{"formula": "CaMgAu2 (11-20) surface", "sg": "R-3m, #166", "case": "9.3-Å-thick slab", "xc": "r²SCAN", "surface energy per unit area [J/m^2]": 0.88}
{"formula": "TlCu3S2", "sg": "C2/m", "case": "(110) surface, 10.9 Å film", "xc": "r²SCAN", "surface energy per unit area [J/m^2]": 0.33}
{"formula": "alpha-silver metavanadate (001) surface", "case": "5.3-Å-thick slab", "xc": "r2SCAN+D3(BJ)", "remark": "doubtful: it includes the strain energy of another functional's geometry", "surface energy per unit area [J/m^2]": 0.61}
{"formula": "Mo8Ru (110) surface", "sg": "I4/mmm, #139", "case": "13.2-Å-thick slab", "xc": "HISS", "remark": "doubtful: it includes the strain energy of another functional's geometry", "surface energy per unit area [J/m^2]": 3.60}
{"formula": "magnesium titanate (MgTiO3)", "sg": "P-1, #2", "case": "(010) surface, 9.7-Å-thick slab", "xc": "GGA-PBEsol", "surface energy per unit area [J/m^2]": 1.07}
{"formula": "ordered In0.4Ga0.6As0.2Sb0.8 (100) surface", "sg": "Imm2, #44", "case": "4.4-Å-thick slab", "xc": "r²SCAN", "surface energy per unit area [J/m^2]": 0.41}
{"formula": "RhSn4 (110) surface", "sg": "Ccce, #68", "case": "8.3-Å-thick slab", "xc": "MS-PBEl", "remark": "doubtful: it includes the strain energy of another functional's geometry", "surface energy per unit area [J/m^2]": 0.75}
{"formula": "EuFCl (100) surface", "sg": "P4/nmm, #129", "case": "10.1-Å-thick slab", "xc": "GGA-PBEsol", "surface energy per unit area [J/m^2]": 0.54}
{"formula": "Ti2As (001) surface", "sg": "Pnma, #62", "case": "8.1-Å-thick slab", "xc": "r2SCAN+SOC", "remark": "doubtful: it includes the strain energy of another functional's geometry", "surface energy per unit area [J/m^2]": 1.85}
{"formula": "HfNb2Ga2 (100) surface", "sg": "P4/mbm, #127", "case": "7.0-Å-thick slab", "xc": "PET-OMAD-S (machine-learned potential)", "surface energy per unit area [J/m^2]": 2.40}
{"formula": "ordered In0.4Al0.6P0.4As0.6 (100) surface", "sg": "C2, #5", "case": "13.6-Å-thick slab", "xc": "HSE06", "surface energy per unit area [J/m^2]": 1.05}
{"formula": "ordered In0.25Al0.75P0.25As0.75 (11-20) surface", "sg": "R3m, #160", "case": "6.1-Å-thick slab", "xc": "PET-OMAD-S (machine-learned potential)", "surface energy per unit area [J/m^2]": 0.79}